Simulation summary

Within r2SCAN+rVV10, TiO2:Dy,H (rutile, 1 Dy_Ti + 1 H_i in 16 f.u.) (stress-free P1 structure, lowest-energy arrangement identified) (remark: not checked against measurements; the rutile cell can't hold a distortion that may lower it) is found to have an effective coordination number of Dy of 6, a largest displacement of Dy from its ideal site of 0.13 Å, a largest displacement of O from its ideal site of 0.34 Å, a mean bond length of H of 0.980 Å, a shortest bond of H of 0.980 Å and an effective coordination number of H of 1.